Computed values

* NiBa2Ge (R3m, rhombohedral): r2SCAN+rVV10 elastic tensor component C11 44.5 GPa, elastic tensor component C12 21.2 GPa, elastic tensor component C13 2.9 GPa, elastic tensor component C33 28.6 GPa, elastic tensor component C44 1.2 GPa, elastic tensor component C14 0.7 GPa
* Zr5Mg3 (Pmm2, orthorhombic): DFT (r2SCAN) elastic tensor component C44 56.9 GPa, elastic tensor component C55 57.7 GPa, elastic tensor component C66 12.1 GPa
* GaV4AsN2 (P-6m2, hexagonal): DFT (r2SCAN) elastic tensor component C11 258 GPa, elastic tensor component C12 92.7 GPa, elastic tensor component C13 96.8 GPa, elastic tensor component C33 290 GPa, elastic tensor component C44 117 GPa
* In4Se3S2 (C2/m, monoclinic): r2SCAN+rVV10 elastic tensor component C46 -4.0 GPa
* YCuZn (P-6m2): DFT (r2SCAN) elastic tensor component C11 132 GPa, elastic tensor component C12 78.8 GPa, elastic tensor component C13 60.1 GPa, elastic tensor component C33 88.0 GPa, elastic tensor component C44 26.2 GPa
* Nb2PtAu2 (Immm): DFT (r2SCAN) elastic tensor component C44 112 GPa, elastic tensor component C55 26.6 GPa, elastic tensor component C66 123 GPa
* Cu2Pt2Zr (C2/m, monoclinic): DFT (r2SCAN) elastic tensor component C44 73.4 GPa, elastic tensor component C55 48.1 GPa, elastic tensor component C66 95.5 GPa, elastic tensor component C15 45.5 GPa, elastic tensor component C25 -15.3 GPa, elastic tensor component C35 -17.0 GPa
* Sr2CeThP4 (P2/m): r2SCAN+rVV10 elastic tensor component C44 50.7 GPa, elastic tensor component C55 50.7 GPa, elastic tensor component C66 46.6 GPa, elastic tensor component C15 -15.4 GPa, elastic tensor component C25 15.3 GPa, elastic tensor component C35 0.1 GPa
* KLa2NbO6 (C2/m): DFT (r2SCAN) elastic tensor component C11 195 GPa, elastic tensor component C12 50.0 GPa, elastic tensor component C13 61.0 GPa, elastic tensor component C22 205 GPa, elastic tensor component C23 59.7 GPa, elastic tensor component C33 152 GPa
* LaSr3Ba2Te6 (C2/m, monoclinic): r2SCAN+rVV10 elastic tensor component C11 89.0 GPa, elastic tensor component C12 11.3 GPa, elastic tensor component C13 14.1 GPa, elastic tensor component C22 66.4 GPa, elastic tensor component C23 37.7 GPa, elastic tensor component C33 63.7 GPa
* C22H46N6S2 (P-1, triclinic): r2SCAN+rVV10 elastic tensor component C11 30.0 GPa, elastic tensor component C12 11.6 GPa, elastic tensor component C13 8.4 GPa, elastic tensor component C22 18.1 GPa, elastic tensor component C23 9.7 GPa, elastic tensor component C33 15.8 GPa
* Nb4BaO5F (P4/mmm, tetragonal): DFT (r2SCAN) elastic tensor component C11 421 GPa, elastic tensor component C12 100 GPa, elastic tensor component C13 88.9 GPa, elastic tensor component C33 264 GPa, elastic tensor component C44 80.4 GPa, elastic tensor component C66 115 GPa
* Pt8Rh2Fe (C2/m, monoclinic): DFT (r2SCAN) elastic tensor component C11 388 GPa, elastic tensor component C12 210 GPa, elastic tensor component C13 155 GPa, elastic tensor component C22 346 GPa, elastic tensor component C23 212 GPa, elastic tensor component C33 393 GPa
* HfSc3GeSi7 (Pmm2, orthorhombic): DFT (r2SCAN) elastic tensor component C11 249 GPa, elastic tensor component C12 76.4 GPa, elastic tensor component C13 45.7 GPa, elastic tensor component C22 198 GPa, elastic tensor component C23 70.4 GPa, elastic tensor component C33 121 GPa
* Ag4MgSb (C2/m, monoclinic): DFT (r2SCAN) elastic tensor component C46 -7.4 GPa
* Cu4EuAs2 (R-3m, rhombohedral): DFT (r2SCAN) elastic tensor component C11 178 GPa, elastic tensor component C12 71.3 GPa, elastic tensor component C13 46.9 GPa, elastic tensor component C33 142 GPa, elastic tensor component C44 23.1 GPa, elastic tensor component C14 33.1 GPa
* AlKH2 (Cmcm, orthorhombic): DFT (r2SCAN) elastic tensor component C11 33.7 GPa, elastic tensor component C12 7.2 GPa, elastic tensor component C13 10.3 GPa, elastic tensor component C22 34.1 GPa, elastic tensor component C23 9.8 GPa, elastic tensor component C33 64.0 GPa
* Zn3Ag4MgBa2 (P-4m2, tetragonal): DFT (r2SCAN) elastic tensor component C11 67.6 GPa, elastic tensor component C12 30.1 GPa, elastic tensor component C13 44.5 GPa, elastic tensor component C33 50.2 GPa, elastic tensor component C44 15.4 GPa, elastic tensor component C66 5.5 GPa
* grandidierite MgAl3SiO9B: DFT (r2SCAN) elastic tensor component C11 251 GPa, elastic tensor component C12 55.9 GPa, elastic tensor component C13 76.7 GPa, elastic tensor component C22 297 GPa, elastic tensor component C23 130 GPa, elastic tensor component C33 349 GPa
* pseudowollastonite-type SrGeO3: DFT (r2SCAN) elastic tensor component C46 0.6 GPa
* Ti4NiC2 (Cmcm): DFT (r2SCAN) elastic tensor component C11 374 GPa, elastic tensor component C12 140 GPa, elastic tensor component C13 96.3 GPa, elastic tensor component C22 329 GPa, elastic tensor component C23 124 GPa, elastic tensor component C33 338 GPa
* AlBaSbSe4 (P2_1/m, monoclinic): r2SCAN+rVV10 elastic tensor component C44 10.9 GPa, elastic tensor component C55 21.4 GPa, elastic tensor component C66 7.1 GPa, elastic tensor component C15 -9.2 GPa, elastic tensor component C25 0.7 GPa, elastic tensor component C35 7.6 GPa
* FeBi25O39 (P1, triclinic): r2SCAN+U elastic tensor component C24 1.9 GPa, elastic tensor component C25 1.8 GPa, elastic tensor component C26 13.6 GPa, elastic tensor component C34 4.5 GPa, elastic tensor component C35 0.4 GPa, elastic tensor component C36 -6.1 GPa
* Al2CuAgO4 (P-6m2, hexagonal): DFT (r2SCAN) elastic tensor component C11 318 GPa, elastic tensor component C12 86.5 GPa, elastic tensor component C13 77.7 GPa, elastic tensor component C33 548 GPa, elastic tensor component C44 24.2 GPa
* Y3AuAl3 (C2/m): DFT (r2SCAN) elastic tensor component C11 141 GPa, elastic tensor component C12 52.5 GPa, elastic tensor component C13 47.0 GPa, elastic tensor component C22 125 GPa, elastic tensor component C23 55.4 GPa, elastic tensor component C33 122 GPa
* α-PbO2-type SnO2 (Pbcn): DFT (r2SCAN) elastic tensor component C44 87.0 GPa, elastic tensor component C55 108 GPa, elastic tensor component C66 127 GPa
* Ag3Zn2Al2 (P-1): DFT (r2SCAN) elastic tensor component C11 127 GPa, elastic tensor component C12 83.8 GPa, elastic tensor component C13 64.9 GPa, elastic tensor component C22 136 GPa, elastic tensor component C23 79.2 GPa, elastic tensor component C33 183 GPa
* Ba8Cr3N8 (C2/m): DFT (r2SCAN) elastic tensor component C11 73.9 GPa, elastic tensor component C12 38.0 GPa, elastic tensor component C13 21.4 GPa, elastic tensor component C22 101 GPa, elastic tensor component C23 39.2 GPa, elastic tensor component C33 77.6 GPa
* Ca2MgIr2In3 (Cm): DFT (r2SCAN) elastic tensor component C46 2.7 GPa
* Sn2Rh2Ca (P4/nmm, tetragonal): DFT (r2SCAN) elastic tensor component C11 133 GPa, elastic tensor component C12 82.8 GPa, elastic tensor component C13 95.9 GPa, elastic tensor component C33 144 GPa, elastic tensor component C44 22.6 GPa, elastic tensor component C66 38.1 GPa
* ZnCa2AsP (Cmc2_1, orthorhombic): DFT (r2SCAN) elastic tensor component C44 30.2 GPa, elastic tensor component C55 45.1 GPa, elastic tensor component C66 43.3 GPa
* Cu2Rh5Fe (I4/mmm, tetragonal): DFT (r2SCAN) elastic tensor component C11 322 GPa, elastic tensor component C12 178 GPa, elastic tensor component C13 188 GPa, elastic tensor component C33 275 GPa, elastic tensor component C44 136 GPa, elastic tensor component C66 128 GPa